Computed values

We ran MACE-MPA-0 (machine-learned potential) on ordered Cd0.5Zn0.5AlGaO4 in C2/m, No. 12 and found that its volume per atom is 10.8 Å^3/atom.
When a neutral Si vacancy (site 3 of 5) in GeSi3 in R3 (24-atom cell) is calculated with PBE (remark: doubtful: the moment doesn't fit the electron count, so bands are partly filled on this k-mesh), the net spin magnetic moment per cell is 0.690 μB and the largest on-site spin moment is 0.144 μB.
When a 2D slab of ordered Hf0.5Zr0.5S2 in C2/m, No. 12 (1-layer-thick film) is calculated with PBE+D3(BJ), the ionization energy is 6.37 eV.
We ran r2SCAN on an Al-on-Si substitution (AlSi) (site 4 of 5) in ordered TaWGe1.5Si2.5 in Pm, No. 6 (10% Al-doped) and found that its unit-cell parameter a is 4.683 Å, its lattice parameter b is 4.645 Å, its lattice constant c is 8.080 Å, its average distance from the impurity site to the 10 nearest atoms is 2.708 Å and its ΔV_atom/V_atom is 0.723 %.